{"formula": "trigonal Se", "sg": "#154", "case": "-1.2% biaxial strain in the (0001) plane", "xc": "MACE-MPA-0+D3(BJ) (machine-learned potential)", "remark": "doubtful: it relaxed to a cell whose proportions differ from the given one's by over 8%", "lowest optical phonon at the zone centre (negative if imaginary) [cm⁻¹]": 85.83}
{"formula": "Co₄VZrSi₄", "sg": "#12", "xc": "PET-OMat-S (machine-learned potential)", "lowest optical phonon at the zone centre (negative if imaginary) [cm⁻¹]": 98.33}
{"formula": "ordered Ta₀.₅Nb₀.₅O₂", "sg": "#65", "xc": "SevenNet-l3i5 (machine-learned potential)", "lowest optical phonon at the zone centre (negative if imaginary) [cm⁻¹]": 102.2}
{"formula": "RhAl₃", "sg": "#221", "case": "+2% uniaxial strain along [111], other dimensions held", "xc": "PET-OMat-S (machine-learned potential)", "lowest optical phonon at the zone centre (negative if imaginary) [cm⁻¹]": 90.06}
{"formula": "Fe₆PtAg", "sg": "#123", "xc": "PET-OMat-S (machine-learned potential)", "remark": "doubtful: it relaxed to a cell whose proportions differ from the given one's by over 8%", "lowest optical phonon at the zone centre (negative if imaginary) [cm⁻¹]": 107.9}
{"formula": "rock-salt NaCl", "sg": "Fm-3m", "case": "+1% uniaxial strain along [001]", "xc": "LDA", "remark": "doubtful", "lowest optical phonon at the zone centre (negative if imaginary) [cm⁻¹]": 184.2}
{"formula": "Fe₆AlPN₂", "sg": "#121", "xc": "PET-OMat-S (machine-learned potential)", "lowest optical phonon at the zone centre (negative if imaginary) [cm⁻¹]": 84.58}
{"formula": "wurtzite AlN", "sg": "P63mc", "observed": "electronic permittivity = 4.6, refractive index = 2.2", "xc": "PBE", "lowest optical phonon at the zone centre (negative if imaginary) [cm⁻¹]": 236.5, "mean electronic relative permittivity": 4.550, "long-wavelength refractive index (mean over directions)": 2.133, "birefringence (extraordinary less ordinary index)": 0.051}
{"formula": "ordered Ge₀.₇₅Si₀.₂₅", "sg": "#156", "xc": "PBE", "lowest optical phonon at the zone centre (negative if imaginary) [cm⁻¹]": 61.50}
{"formula": "HfW₂Ge₃Si₃", "sg": "#107", "xc": "PET-OMat-S (machine-learned potential)", "lowest optical phonon at the zone centre (negative if imaginary) [cm⁻¹]": 85.82}
{"formula": "TiWAl₆", "sg": "#123", "xc": "EAM (force field)", "remark": "doubtful: it relaxed to a cell whose proportions differ from the given one's by over 8%", "lowest optical phonon at the zone centre (negative if imaginary) [cm⁻¹]": 85.02}
{"formula": "Ti₂Mo₂CN", "sg": "#65", "xc": "MACE-MPA-0 (machine-learned potential)", "lowest optical phonon at the zone centre (negative if imaginary) [cm⁻¹]": -62.04}
{"formula": "ScTaO₄", "sg": "#65", "case": "on the lattice of AlTaO4", "xc": "PBE", "lowest optical phonon at the zone centre (negative if imaginary) [cm⁻¹]": -133.3, "mean electronic relative permittivity": 5.281, "long-wavelength refractive index (mean over directions)": 2.298}
{"formula": "Th3Al2", "sg": "P4/mbm", "case": "+3% biaxial strain in the (001) plane, other dimensions held", "xc": "r²SCAN", "lowest optical phonon at the zone centre (negative if imaginary) [cm⁻¹]": 40.96}
{"formula": "α-B", "sg": "R-3m", "xc": "LDA", "lowest optical phonon at the zone centre (negative if imaginary) [cm⁻¹]": 498.4}
{"formula": "alpha-GeTe", "sg": "#160", "case": "-0.75% biaxial strain in the (0001) plane", "xc": "revPBE", "lowest optical phonon at the zone centre (negative if imaginary) [cm⁻¹]": 126.3}